r2SCAN+rVV10//rev-vdW-DF2 run on splitting of chemisorbed SiBr3Cl into adsorbed SiBr2Cl and a bromine adatom on Si-terminated MoSi2(112) with the tetragonal structure (remark: not checked against measurements) finished: reaction energy with each species adsorbed separately = -1.67 eV
r2SCAN meta-GGA run on titanium mononitride (TiN) (space group Fm-3m), Pd impurity, rich limits set by the pure elements or spontaneous vacancies, ignoring other compounds (remark: this method missed its lab check) finished: equilibrium Ea for N-vacancy-assisted diffusion from the ground-state site, Ti-rich = 3.56 eV, Q (V_N mechanism, equilibrium, N-rich, from the most stable site) = 8.95 eV
HSE06-D3(BJ)//r2SCAN+rVV10 run on amorphous Si2N2O with 1.7 NH2, 3.4 OH and 3.4 NH per nm², reaction O-H* + MoCl5 → O-MoCl4* + HCl at a full inhibitor layer of (dimethylamino)trimethylsilane (bound by SiMe3(NMe2) + H* → SiC3H9* + C2H7N; 2.5 per nm²), 1.18 nm² cell (remark: not checked against measurements; its edge-sharing tetrahedra may be unusually reactive; its electronic state is in doubt; one patch of a glass that a learned potential made; the slab has a lower form) finished: surface reaction barrier starting from the adsorbed state = 2.33 eV
HSE06 on r2SCAN geometries run on amorphous In-Ga-Zn-O (In:Ga:Zn = 4:2:3), O atom (bonded to 1 Ga and 2 Zn; 2.44 Å from the defect) at interstitial H (charge -1; as a hydroxyl; nearest metals Zn at 2.4 Å, Zn at 2.4 Å, Ga at 2.5 Å, Zn at 2.6 Å and Ga at 2.8 Å) (remark: such values missed their lab check; a learned potential made the glass; it may ionize in a larger cell; metals trap two of the electrons, and in HSE06 such forms are almost never as stable as charge +1; the sign means little, as η is near 1) finished: C_Q (e²qQ/h) of ¹⁷O = -4.56 MHz